Calculated properties

Calculations on the intrinsic I_1 fault on the (0001) plane in gallium(III) arsenide [P6₃mc] with LDA on r²SCAN geometries yield an electron potential-energy step across the fault, towards the cation face of 0.003 eV.

Calculations on the intrinsic I_2 fault on the (0001) plane in zinc(II) oxide [P6₃mc] (2% biaxial tensile strain in the plane) with HSE06 on r²SCAN geometries yield an electron potential-energy step across the fault, towards the cation face of -0.312 eV.

With HSE06 on r²SCAN geometries, we obtain for the CTB on (111) in zinc telluride [F4̄3m] (rotational twin, 3% compressive strain normal to the plane, including the work against the corresponding constant stress) an electron potential-energy step across the fault, towards the cation face of -0.011 eV.

With PBEsol on r²SCAN geometries, we obtain for the intrinsic I_2 fault on the (0001) plane in aluminum nitride [P6₃mc] (normal strain of −3% across the plane (negative = compressive), σ_⊥ held at the resulting value and its work included) an electron potential-energy step across the fault, towards the cation face of -0.766 eV.

Calculations on the intrinsic stacking fault (ISF) on (111) in cadmium telluride [F4̄3m] with HSE06 on r²SCAN geometries yield an electron potential-energy step across the fault, towards the cation face of 0.016 eV.

With HSE06 on r²SCAN geometries, we obtain for the CTB on (111) in indium(III) phosphide [F4̄3m] (rotational twin, in-plane biaxial tension, ε = +2%) an electron potential-energy step across the fault, towards the cation face of 0.029 eV.

Calculations on the extrinsic stacking fault on (111) in AlSb [F-43m] with PBEsol on r²SCAN geometries yield an electron potential-energy step across the fault, towards the cation face of 0.009 eV.

Calculations on the intrinsic I_2 fault on the (0001) plane in gallium(III) phosphide [P6₃mc] with PBEsol on r²SCAN geometries yield an electron potential-energy step across the fault, towards the cation face of 0.009 eV.

Calculations on the CTB on (111) in boron nitride [F4̄3m] (rotational twin, 3% out-of-plane tensile strain, constant-stress energetics (work against the stress included)) with PBEsol on r²SCAN geometries yield an electron potential-energy step across the fault, towards the cation face of 0.035 eV.

With PBEsol on r²SCAN geometries, we obtain for the coherent twin boundary on (111) in InAs [F-43m] (a rotation twin, under 3% compressive strain along the plane's normal, counting the work against that constant stress) an electron potential-energy step across the fault, towards the cation face of 0.015 eV.

With HSE06 on r²SCAN geometries, we obtain for the coherent twin boundary on (111) in GaSb [F-43m] (a rotation twin, under 3% compressive strain along the plane's normal, counting the work against that constant stress) an electron potential-energy step across the fault, towards the cation face of -0.007 eV.

Calculations on the CTB on (111) in boron arsenide [F4̄3m] (rotation twin) with PBEsol on r²SCAN geometries yield an electron potential-energy step across the fault, towards the cation face of -0.028 eV.

Calculations on the CTB on (111) in zinc(II) selenide [F4̄3m] (rotational twin, 3% out-of-plane tensile strain, constant-stress energetics (work against the stress included)) with PBEsol on r²SCAN geometries yield an electron potential-energy step across the fault, towards the cation face of 0.003 eV.

Calculations on the intrinsic stacking fault (ISF) on (111) in silicon carbide [F4̄3m] (2% biaxial tensile strain in the plane) with LDA on r²SCAN geometries yield an electron potential-energy step across the fault, towards the cation face of 0.279 eV.

With LDA on r²SCAN geometries, we obtain for the intrinsic I_1 fault on the (0001) plane in indium(III) nitride [P6₃mc] (ε_xx = ε_yy = −2%, with x and y in the plane) an electron potential-energy step across the fault, towards the cation face of -0.058 eV.

With LDA on r²SCAN geometries, we obtain for the three-layer twin on (111) in indium(III) antimonide [F4̄3m] (two-interface total) an electron potential-energy step across the fault, towards the cation face of -0.006 eV.

With LDA on r²SCAN geometries, we obtain for the I2 stacking fault on (0001) in CdS [P63mc] (under 2% compressive biaxial strain in the plane) an electron potential-energy step across the fault, towards the cation face of -0.037 eV.